Calculated properties

Compound & Space group & System & Theory & Remark & Result & experimental value \\
\hline
Mg2Cd3S4Se & R3m & -0.75% biaxial strain in the (10-10) plane & MACE-MPA-0 (machine-learned potential) & - & volume 25.6 Å³ per atom & - \\
triclinic ZnCd$_{3}$SSe$_{2}$Te & No. 1 & - & PBEsol & doubtful & static dielectric constant 11.4 & - \\
orthorhombic zinc metatitanate & No. 62 & on the lattice of ZnZrO3 & OFR2 & doubtful: a control may not isolate what it is meant to, or may not be quite as described & theoretical smallest direct gap 2.274 eV & unstrained ZnTiO3 (R-3): band gap 3.1 eV \\
tetragonal ZrTiCu & No. 129 & - & r2SCAN-L & - & volume 17.3 Å³ per atom & - \\
orthorhombic Cs$_{2}$KNaOAt$_{2}$ & No. 71 & - & r²SCAN & doubtful & hole mass (harmonic mean over directions) 3.093 m_e & - \\
tetragonal ordered Zr$_{2}$Ge$_{0.5}$Si$_{0.5}$ & No. 97 & -4.5% biaxial strain in the (100) plane, other dimensions held & LDA (VWN) & - & density of states within about 0.2 eV of the Fermi level 0.469 states/eV per atom & - \\
rhombohedral HgCd$_{4}$SeTe$_{4}$ & No. 160 & -0.75% biaxial strain in the (0001) plane & r2SCAN+rVV10+SOC & doubtful: the gap is so narrow that the bands may be crossed or inverted & theoretical band gap 0.09 eV & - \\
δ-AuSn & - & +1% uniaxial strain along [0001] & MS2 & - & density of states within about 0.2 eV of the Fermi level 0.331 states/eV per atom; mean Fermi velocity 11.51 10⁵ m/s; energy relative to the unstrained cell 1.291 meV/atom; uniaxial stress, positive in tension 1.447 GPa & - \\